Computed values

oxygen vacancy near the a-HfO$_{2}$/a-Al$_{2}$O$_{3}$ interface, at a depth of 5.2 Å in amorphous HfO$_{2}$ from interface 2, 4-fold coordinated by Hf | DFT (r2SCAN) (remark: one site in one model; the same calculation in HSE06 missed its lab check) | effective correlation energy U_eff at charge state 0: 1.02 eV
an O vacancy near the interface of SiO2 on the polar faces of 4H-SiC, 2.6 Å into the amorphous SiO2 from interface 1, the Si face, (0001), of 4H-SiC against SiO2, at a site bonded to 2 Si | hybrid DFT (HSE06) (remark: one site in one model; the carrier is trapped on other atoms nearby; not converged with the cell's size; this method missed its lab check) | effective correlation energy U_eff at charge state +1: -1.00 eV
an O vacancy near the interface of monoclinic HfO2(001) on amorphous SiO2, 4.6 Å into the amorphous SiO2 from interface 2, at a site bonded to 2 Si | hybrid DFT (HSE06) (remark: one site in one model; not converged with the cell's size; this method missed its lab check) | effective correlation energy U_eff at charge state +1: -1.08 eV
O_i defect in amorphous In-Ga oxide, cation ratio In:Ga = 1:1, at a site where it rests at charge 0 as a peroxide ion, with O bonded to In at 2.24 Å, In at 2.39 Å, In at 2.63 Å, and O bonded to In at 2.13 Å, In at 2.17 Å, Ga at 2.34 Å | hybrid DFT (HSE06) (remark: a learned potential made the glass; not checked against measurements, and a related check on crystals missed; a single hole may be bound too weakly; one site in one model; a lower form of another sort isn't counted) | effective two-electron correlation energy (U_eff): -0.93 eV
single N-for-O substitution in an amorphous oxide with cation composition In:Ga:Zn = 5:1:6, in place of an O atom that had three In nearest neighbors at 2.14, 2.20 and 2.21 Å | DD-PBE0 (remark: a learned potential made the glass; not checked against measurements, and a related check on crystals missed; a single hole may be bound too weakly; one site in one model) | effective two-electron correlation energy (U_eff): -0.60 eV
Si dangling bond (backed by two Si and one O) near the interface of SiO2 on Si(001) (model 3), 0.8 Å deep in Si, measured from interface 2 | HISS (remark: one site in one model; the same calculation in HSE06 failed its lab check) | effective correlation energy U_eff at charge state 0: 1.04 eV
molecular O$_{2}$ interstitial defect in amorphous InZnO (In/Zn = 1/5), at a site beside a void where it rests at charge 0 as a triplet O2 molecule, with O bonded to In at 2.62 Å, and O bonded to Zn at 2.44 Å | DFT (r2SCAN) (remark: a learned potential made the glass; not checked against measurements, and a related check on crystals missed; one site in one model; includes a lasting rearrangement of the glass) | effective two-electron correlation energy (U_eff): 0.85 eV
oxygen interstitial defect in amorphous In-Ga-Zn oxide of metal composition In:Ga:Zn = 2:3:1, at a site where it rests at charge 0 as a peroxide ion, with O bonded to Ga at 1.93 Å, In at 2.18 Å, In at 2.41 Å, and O bonded to Ga at 2.04 Å, Ga at 2.25 Å | DFT (r2SCAN) (remark: a learned potential made the glass; not checked against measurements, and a related check on crystals missed; a single hole may be bound too weakly; one site in one model) | effective two-electron correlation energy (U_eff): -0.19 eV
oxygen interstitial defect in amorphous In-Ga-Zn oxide of metal composition In:Ga:Zn = 1:1:2, site geometry at q = 0: peroxide, O(1)–Ga 1.97, 2.05 Å, O(2)–Ga 1.92 Å, O(2)–Zn 1.95 Å | HISS (remark: a learned potential made the glass; not checked against measurements, and a related check on crystals missed; a single hole may be bound too weakly; one site in one model; includes a lasting rearrangement of the glass) | effective two-electron correlation energy (U_eff): -0.99 eV
N on O's site in amorphous InGaZnO4, at an O site originally bonded to Zn at 1.96 Å, In at 2.03 Å, In at 2.08 Å | HSE06 (relaxed in HSE06) (remark: a learned potential made the glass; not checked against measurements, and a related check on crystals missed; one site in one model) | effective two-electron correlation energy (U_eff): 1.25 eV
single N-for-O substitution in an amorphous oxide with cation composition In:Ga:Zn = 3:1:2, O site originally coordinated by two Zn at 1.93 and 1.94 Å and one In at 2.05 Å | hybrid DFT (HSE06) (remark: a learned potential made the glass; not checked against measurements, and a related check on crystals missed; a single hole may be bound too weakly; one site in one model) | effective two-electron correlation energy (U_eff): 0.54 eV
interstitial O in amorphous In-Ga-Zn oxide (In:Ga:Zn = 2:1:1), at a site where it rests at charge 0 as a peroxide ion, with O bonded to Ga at 1.87 Å, In at 2.22 Å, and O bonded to Zn at 2.12 Å, In at 2.13 Å, In at 2.50 Å | HSE06 (relaxed in HSE06) (remark: a learned potential made the glass; not checked against measurements, and a related check on crystals missed; one site in one model; includes a lasting rearrangement of the glass) | effective two-electron correlation energy (U_eff): -0.63 eV
N-for-O substitution in amorphous In-Zn oxide with 1 In to every 3 Zn, at an O site with original bond lengths of 1.95, 1.98 and 2.01 Å (Zn–O) and 2.22 Å (In–O) | DD-PBE0 (remark: a learned potential made the glass; not checked against measurements, and a related check on crystals missed; a single hole may be bound too weakly; one site in one model) | effective two-electron correlation energy (U_eff): -0.18 eV
oxygen vacancy near the a-HfO$_{2}$/a-In$_{3}$GaZn$_{2}$O$_{8}$ interface, z = 6.6 Å into a-In$_{3}$GaZn$_{2}$O$_{8}$ (z = 0 at interface 2), bonding neighbors: 1 Ga, 1 In, 1 Zn | DFT (r2SCAN) (remark: one site in one model; the defect moves or rebonds away from this site; a nearby site is lower; a lower state of another sort isn't counted; not converged with the cell's size; a lower structure may be missing; the same calculation in HSE06 missed its lab check) | effective correlation energy U_eff at charge state +1: -0.72 eV
interstitial O in amorphous In-Zn oxide (In:Zn = 2:1), at a site where it rests at charge 0 as a peroxide ion, with O bonded to In at 2.11 Å, In at 2.23 Å, and O bonded to Zn at 1.97 Å, In at 2.20 Å | hybrid DFT (HSE06) (remark: a learned potential made the glass; not checked against measurements, and a related check on crystals missed; a single hole may be bound too weakly; one site in one model) | effective two-electron correlation energy (U_eff): -0.76 eV
N-for-O substitution in amorphous In-Ga oxide with 1 In to every 2 Ga, O site originally coordinated by two Ga at 1.84 and 1.88 Å and one In at 2.17 Å | HISS (remark: a learned potential made the glass; not checked against measurements, and a related check on crystals missed; a single hole may be bound too weakly; one site in one model; includes a lasting rearrangement of the glass) | effective two-electron correlation energy (U_eff): -0.08 eV
interstitial-type H defect near the interface of an orthorhombic Hf$_{0.5}$Zr$_{0.5}$O$_{2}$(100) layer on non-crystalline SiO$_{2}$, 4.1 Å into the orthorhombic Hf0.5Zr0.5O2 from interface 2, bonded to 1 O at charge +1, bonded to 1 Hf + 2 Zr at charge -1 | DFT (r2SCAN) (remark: one site in one model; the H stays a proton, with its electrons on the stack's own atoms; its depth differs with its charge; the same calculation in HSE06 missed its lab check) | effective correlation energy U_eff at charge state 0: -3.19 eV
interstitial H at the interfaces of Si$_{3}$N$_{4}$ on both polar surfaces of GaN, a-Si$_{3}$N$_{4}$ on N-face GaN(000-1), interface 2, 0.9 Å into the Si$_{3}$N$_{4}$, q = +1: bonded to 1 N, q = -1: bonded to 1 Si | hybrid DFT (HSE06) (remark: one site in one model; this method missed its lab check) | effective correlation energy U_eff at charge state 0: -3.68 eV
single N-for-O substitution in an amorphous oxide with cation composition In:Ga:Zn = 2:1:2, O site, original bond lengths Ga–O 1.94 Å, Zn–O 1.98 and 1.99 Å, In–O 2.22 Å | HISS (remark: a learned potential made the glass; not checked against measurements, and a related check on crystals missed; a single hole may be bound too weakly; one site in one model; includes a lasting rearrangement of the glass) | effective two-electron correlation energy (U_eff): -0.29 eV
single N-for-O substitution in an amorphous oxide with cation composition In:Ga:Zn = 1:3:2, oxygen position formerly bound to one gallium (1.87 Å) and two indium atoms (2.07, 2.07 Å) | DD-PBE0 (remark: a learned potential made the glass; not checked against measurements, and a related check on crystals missed; a single hole may be bound too weakly; one site in one model) | effective two-electron correlation energy (U_eff): 1.49 eV
O vacancy in the interfacial region of orthorhombic Hf$_{0.5}$Zr$_{0.5}$O$_{2}$(100) on amorphous Al$_{2}$O$_{3}$, z = 0.0 Å into a-Al$_{2}$O$_{3}$ (z = 0 at interface 1), bonding neighbors: 2 Al, 1 Hf, 1 Zr | DFT (r2SCAN) (remark: one site in one model; a lower electronic state wasn't relaxed; the same calculation in HSE06 missed its lab check) | effective correlation energy U_eff at charge state -1: 0.41 eV
an O vacancy near the interface of GeO2 on Ge(001), 2.5 Å into the amorphous GeO2 from interface 2, at a site bonded to 2 Ge | DFT (r2SCAN) (remark: one site in one model; not converged with the cell's size; the same calculation in HSE06 missed its lab check) | effective correlation energy U_eff at charge state +1: 0.22 eV | effective correlation energy U_eff at charge state 0: 1.76 eV
oxygen interstitial defect in amorphous In-Ga-Zn oxide of metal composition In:Ga:Zn = 1:4:1, at a site where it rests at charge 0 as a peroxide ion, with O bonded to Ga at 1.91 Å, Zn at 1.94 Å, and O bonded to Ga at 1.86 Å, In at 2.26 Å | HSE06 (relaxed in HSE06) (remark: a learned potential made the glass; not checked against measurements, and a related check on crystals missed; one site in one model; includes a lasting rearrangement of the glass) | effective two-electron correlation energy (U_eff): -1.02 eV
single N-for-O substitution in an amorphous oxide with cation composition In:Ga:Zn = 3:1:1, in place of an O atom that had three In nearest neighbors at 2.03, 2.06 and 2.09 Å | DD-PBE0 (remark: a learned potential made the glass; not checked against measurements, and a related check on crystals missed; a single hole may be bound too weakly; one site in one model) | effective two-electron correlation energy (U_eff): -0.14 eV